{"compound": "CuB2SnO6", "space_group": "No. 2", "method": "DD-RSH-CAM", "calculated gap between the highest occupied and lowest unoccupied levels [eV]": 6.248, "highest spin magnetic moment among all atomic sites [μ_B]": 0.905}
{"compound": "LiCrGe2O6", "space_group": "No. 15", "system": "(0 0 1) surface, 10.2 Å slab", "method": "r²SCAN+rVV10", "highest spin magnetic moment among all atomic sites [μ_B]": 2.496}
{"compound": "CdZn4Te5", "space_group": "No. 82", "method": "DFT-r2SCAN", "cell volume per atom [Å³ per atom]": 29.8}
{"compound": "In2Al6As6BiSb", "space_group": "Cm", "method": "PET-MAD-S 1.6+D3(BJ) (machine-learned potential)", "cell volume per atom [Å³ per atom]": 25.8}